{"compound": "Mn2SnSiO6", "space_group": "I41/acd", "method": "r²SCAN+U+rVV10", "density [g cm⁻³]": 5.14, "energy relative to competing phases [meV atom⁻¹]": 43}
{"compound": "Sr7Sc2Ti4V2Sb2O17", "space_group": "I4/mmm", "method": "r2SCAN", "maximum local magnetic moment [μB]": 1.83, "saturation magnetic polarisation J_s [T]": 0.00, "absolute value of the spin polarization at E_F [%]": 0.00, "energy of the lowest non-ferromagnetic order relative to the ferromagnetic state [meV per magnetic atom]": -178}